r2SCAN+U gives Cs3Ag2PuCl8 in No. 12 a Cs 5p PDOS per atom integrated over occupied states of 6.0, a DOS-weighted average of E − E_VBM over occupied Cs 5p states of -7.61 eV, an Ag 4d PDOS per atom integrated over occupied states of 9.9, a DOS-weighted average of E − E_VBM over occupied Ag 4d states of -2.05 eV, a Pu 6d PDOS per atom integrated over occupied states of 1.9 and a Pu 5f PDOS per atom integrated over occupied states of 5.3.